## gaseous ZrCl4(NH2Me)
PBE0-D3(BJ) results
d<sub>min</sub>(Zr-Cl), central atom to ligand: 2.347 Å
d<sub>max</sub>(Zr-Cl), center to ligand: 2.358 Å
Zr-L bond length (L bound through N): 2.419 Å
central Zr atomic charge from intrinsic atomic orbitals: 1.28 e
net Bader charge on the Zr center: 2.42 e